DFT results

compound & space group & system & functional & result \\
\hline
Mg$_4$RhPtSi$_2$ & P$\bar{6}$m2, #187 & - & PBEsol + SOC & ħω_p,a 5.8 eV; ħω_p,c 0.97 eV \\
rock-salt SrO & Fm-3m & at 300 K & DFT (r2SCAN) & frequency at which the normalised accumulated lattice thermal conductivity reaches 50% 51 cm⁻¹; frequency at which the normalised accumulated lattice thermal conductivity reaches 90% 158 cm⁻¹ \\